Simulation summary

r2SCAN molecular dynamics predicts that the recoil ejection of Si from the surface of clean Si(100)-p(2×2) with buckled dimers (kick along the outward normal to the Si atom, which has 3 Si-Si bonds to the surface and is outermost, 1.18 nm² cell at 0 K) (remark: this method missed its lab check on differences between elements' cohesive energies; from the kinematics of one elastic head-on hit from behind, so not a sputtering threshold) has a minimum He ion energy to give the threshold recoil of 18.4 eV, a minimum Ne ion energy to give the threshold recoil of 8.25 eV, a minimum Ar ion energy to give the threshold recoil of 8.28 eV, a minimum Kr ion energy to give the threshold recoil of 10.7 eV, a minimum Xe ion energy to give the threshold recoil of 13.8 eV and a minimum electron energy to give the threshold recoil of 94.1 keV.